Calculated properties

## Ti2Ta3Mo4(11-21) slab (space group P-3m1)
r²SCAN results
surface energy: 2.8 J/m2